We ran RPBE on SrCu2Ga in #166 (remark: not checked against measurements) and found that its electron-phonon mass enhancement parameter λ is 0.520, its transport electron-phonon coupling constant λ_tr along a is 0.550, its λ_tr,c is 0.623 and its ω_ln (log-averaged phonon frequency) is 8.70 meV.